Calculated properties

Q: What does r2SCAN shifted to the HSE06 gap give for the lanthanum rhenium oxide La5Re2O12 [No. 12]?
A: The long-wavelength refractive index is 2.48, the high-frequency relative permittivity is 6.17, the RI at 589 nm is 2.15, the long-wavelength refractive-index anisotropy is 0.898, the Δn(589 nm) is 0.160 and the direct absorption onset at α = 1 μm⁻¹ is 1.24 eV.

Task: estimate the r2SCAN+rVV10 shifted to the HSE06 gap result for CdB3O3(OH)5·H2O [P-1].
Answer: long-wavelength refractive index 1.58, high-frequency relative permittivity 2.51, RI at 589 nm 1.59, long-wavelength refractive-index anisotropy 0.051, Δn(589 nm) 0.051 and Abbe number (νd) 81

Q: What does r2SCAN+rVV10 shifted to the HSE06 gap give for the rubidium thulium magnesium telluride RbTmMgTe3 [No. 63]?
A: The long-wavelength refractive index is 2.43, the high-frequency relative permittivity is 5.92, the RI at 589 nm is 2.66, the long-wavelength refractive-index anisotropy is 0.131, the Δn(589 nm) is 0.244 and the direct absorption onset at α = 1 μm⁻¹ is 2.54 eV.

Task: estimate the r2SCAN shifted to the HSE06 gap result for Ba3Sc2O5S [No. 123].
Answer: long-wavelength refractive index 2.07, high-frequency relative permittivity 4.30, RI at 589 nm 2.13, long-wavelength refractive-index anisotropy 0.028, Δn(589 nm) 0.036 and Abbe number (νd) 26

Task: estimate the r2SCAN+rVV10 shifted to the HSE06 gap result for C10H14N4S2 [No. 14].
Answer: long-wavelength refractive index 1.80, high-frequency relative permittivity 3.24, RI at 589 nm 1.85, long-wavelength refractive-index anisotropy 0.234, Δn(589 nm) 0.274 and Abbe number (νd) 22

Task: estimate the r2SCAN+rVV10 shifted to the HSE06 gap result for the cesium rubidium iodide CsRb2I3 [No. 164].
Answer: long-wavelength refractive index 1.70, high-frequency relative permittivity 2.89, RI at 589 nm 1.74, long-wavelength refractive-index anisotropy 0.002, Δn(589 nm) 0.002 and Abbe number (νd) 27

Task: estimate the r2SCAN+rVV10 shifted to the HSE06 gap result for the potassium zinc plutonium selenide KZnPuSe3 [No. 63].
Answer: long-wavelength refractive index 2.28, high-frequency relative permittivity 5.18, RI at 589 nm 2.42, long-wavelength refractive-index anisotropy 0.191, Δn(589 nm) 0.308 and direct absorption onset at α = 1 μm⁻¹ 2.62 eV

Task: estimate the r2SCAN shifted to the HSE06 gap result for UMoO6 [P21/c].
Answer: long-wavelength refractive index 1.98, high-frequency relative permittivity 3.94, RI at 589 nm 2.04, long-wavelength refractive-index anisotropy 0.018, Δn(589 nm) 0.034 and Abbe number (νd) 23

Task: estimate the r2SCAN shifted to the HSE06 gap result for SrCaHfTiO6 [No. 216].
Answer: long-wavelength refractive index 2.07, high-frequency relative permittivity 4.29, RI at 589 nm 2.12, Abbe number (νd) 28, direct absorption onset at α = 1 μm⁻¹ 4.49 eV and calculated absorption threshold measured from the band-gap energy 0.35 eV

Task: estimate the r2SCAN shifted to the HSE06 gap result for KMgPO4 [P21/c].
Answer: long-wavelength refractive index 1.51, high-frequency relative permittivity 2.28, RI at 589 nm 1.52, long-wavelength refractive-index anisotropy 0.008, Δn(589 nm) 0.008 and Abbe number (νd) 79

Q: What does r2SCAN+rVV10 shifted to the HSE06 gap give for EuGa2Se2S2 [Cccm]?
A: The long-wavelength refractive index is 2.32, the high-frequency relative permittivity is 5.38, the RI at 589 nm is 2.48, the long-wavelength refractive-index anisotropy is 0.185, the Δn(589 nm) is 0.224 and the direct absorption onset at α = 1 μm⁻¹ is 2.24 eV.

Task: estimate the r2SCAN shifted to the HSE06 gap result for NaZnHSe [No. 166].
Answer: long-wavelength refractive index 2.13, high-frequency relative permittivity 4.54, RI at 589 nm 2.23, long-wavelength refractive-index anisotropy 0.151, Δn(589 nm) 0.181 and Abbe number (νd) 16

Q: What does r2SCAN shifted to the HSE06 gap + spin-orbit coupling give for PbBiO2I [I4mm]?
A: The long-wavelength refractive index is 2.59, the high-frequency relative permittivity is 6.68, the RI at 589 nm is 2.91, the long-wavelength refractive-index anisotropy is 0.163, the Δn(589 nm) is 0.323 and the direct absorption onset at α = 1 μm⁻¹ is 2.20 eV.

Task: estimate the r2SCAN shifted to the HSE06 gap result for the rubidium cadmium hydride Rb3CdH5 [No. 140].
Answer: long-wavelength refractive index 1.70, high-frequency relative permittivity 2.89, RI at 589 nm 1.75, long-wavelength refractive-index anisotropy 0.020, Δn(589 nm) 0.024 and Abbe number (νd) 22

Task: estimate the r2SCAN+U shifted to the HSE06 gap result for Li2WSi2O7 [No. 2].
Answer: long-wavelength refractive index 1.80, high-frequency relative permittivity 3.25, RI at 589 nm 1.83, long-wavelength refractive-index anisotropy 0.070, Δn(589 nm) 0.079 and direct absorption onset at α = 1 μm⁻¹ 3.54 eV

Task: estimate the r2SCAN+U+rVV10 shifted to the HSE06 gap result for the potassium cobalt iron bromide KCoFe2Br8 [No. 1].
Answer: long-wavelength refractive index 1.98, high-frequency relative permittivity 3.90, RI at 589 nm 2.11, long-wavelength refractive-index anisotropy 0.036, Δn(589 nm) 0.053 and direct absorption onset at α = 1 μm⁻¹ 1.66 eV